Computed values

Q: What does r²SCAN give for ScHfFe4 (F-43m, cubic)?
A: The N_3d(EF) of Sc in states/(eV·Sc atom) is 0.18, the N_5d(EF) of Hf in states/(eV·Hf atom) is 0.27 and the N_3d(EF) of Fe in states/(eV·Fe atom) is 0.28.

Task: estimate the r²SCAN+U result for CeB2O4Br (P-1, triclinic).
Answer: depth of the opposite-spin VBM below the overall VBM 0.92 eV and CBM offset between the two spin channels 0.85 eV

Q: What does r²SCAN+U+rVV10 give for KFe2VCl8 (P-1, triclinic)?
A: The total magnetic moment per atom is 0.0 μB/atom.

Task: estimate the r²SCAN+rVV10 result for C24H24FeN6O2S2 (P-1, triclinic).
Answer: H–O nearest-neighbor distance 1.01 Å, H–C nearest-neighbor distance 1.08 Å, N–C nearest-neighbor distance 1.18 Å, shortest C–C bond length 1.38 Å, C–S nearest-neighbor distance 1.62 Å and N–Fe nearest-neighbor distance 2.07 Å

Task: estimate the r²SCAN+rVV10 result for LuOBr (P4/nmm).
Answer: elastic stiffness C11 163 GPa, elastic stiffness C12 41.3 GPa, elastic stiffness C13 17.4 GPa, elastic stiffness C33 31.9 GPa, elastic stiffness C44 15.9 GPa and elastic stiffness C66 56.3 GPa

Q: What does r²SCAN+rVV10 give for CuCr2Te4 (Fd-3m)?
A: The n(Cu 3d) per atom summed over filled states is 9.8, the mean energy of the filled copper 3d states measured from the Fermi level is -2.60 eV, the n(Cr 3d) per atom summed over filled states is 4.9, the mean energy of the filled chromium 3d states measured from the Fermi level is -2.08 eV, the n(Te 5s) per atom summed over filled states is 1.8 and the mean energy of the filled tellurium 5s states measured from the Fermi level is -11.25 eV.

Q: What does r²SCAN+rVV10 give for BaGdCl5 (C2/c)?
A: The elastic stiffness C44 is 14.2 GPa, the elastic stiffness C55 is 29.3 GPa, the elastic stiffness C66 is 14.9 GPa, the elastic stiffness C15 is 4.4 GPa, the elastic stiffness C25 is 6.1 GPa and the elastic stiffness C35 is 1.2 GPa.

Q: What does r²SCAN give for CsTlSbF5 (Cmcm, orthorhombic)?
A: The n-type DOS effective mass is 0.99 m0, the conduction-band effective DOS at 300 K is 2.5e+19 cm^-3, the gap to the next-higher conduction band is 0.18 eV, the mh is 8.2 m0, the hole density-of-states effective mass is 7.6 m0 and the effective DOS Nv (T = 300 K) is 5.3e+20 cm^-3.

Q: What does r²SCAN+rVV10 give for inverse perovskite Ba3PbO?
A: The real dielectric function ε1(633 nm) is 7.4 and the imaginary part of the dielectric constant at a wavelength of 633 nm is 13.

Q: What does r²SCAN+rVV10 give for CrSn4Se8 (R-3m)?
A: The Cr–Se nearest-neighbor distance is 2.58 Å and the Sn–Se nearest-neighbor distance is 2.75 Å.

Q: What does r²SCAN give for Tl2Zr3OF12 (R-3m, rhombohedral)?
A: The n(Tl 6s) per atom summed over filled states is 1.9, the mean energy of the filled thallium 6s states measured from the valence band edge is -1.64 eV, the n(Tl 6p) per atom summed over filled states is 0.3, the mean energy of the filled thallium 6p states measured from the valence band edge is -3.61 eV, the n(Zr 4d) per atom summed over filled states is 1.5 and the mean energy of the filled zirconium 4d states measured from the valence band edge is -4.53 eV.

Task: estimate the r²SCAN+U result for Sr3NiTc2O9 (P-3m1, trigonal).
Answer: atomic volume 12 Å³/atom

Task: estimate the r²SCAN shifted to the HSE06 gap result for GdClF2 (Cmcm).
Answer: n∞ 1.70, high-frequency relative permittivity 2.88, optical constant n at 589 nm 1.71, static electronic birefringence 0.086, birefringence value (Δn) at λ = 589 nm 0.092 and constringence 72

Task: estimate the HSE06 result for MgHgS2 (P-4m2).
Answer: calculated smallest valence-to-conduction band separation at the same k-point 2.08 eV, calculated electronic band gap Eg with SOC included 2.07 eV and calculated direct gap Eg,dir with spin-orbit coupling included 2.07 eV

Task: estimate the r²SCAN result for NbVCo (Imma, orthorhombic).
Answer: logarithmic derivative of the magnetic moment with respect to volume 6.23 and inverse volume compressibility 202 GPa

Q: What does r²SCAN+rVV10 give for CsBSe3 (Cc, monoclinic)?
A: The mh* (8° from a) is 1.1 m0, the b-axis hole effective mass is 1.2 m0 and the hole effective mass at 8 degrees from the direction perpendicular to the ab plane is 2.4 m0.